formula; system; functional; remark; isotropic ⁹¹Zr HFCC [MHz]
monoclinic zirconium(IV) oxide; Ti_Zr-La_Zr associate, charge -2, spin 1/2, about C1 symmetry, nucleus: Zr with 7 O at 2.05 to 2.32 Å, 3.55 Å from the atom with the most spin; r2SCAN on HSE06 geometries; "hardly checked against measurements for such a metal; the isotropic part is numerically unsure by about 3 MHz; the isotropic part lacks core polarization; in a test radical the isotropic part was over 25% off the all-electron value"; -3.55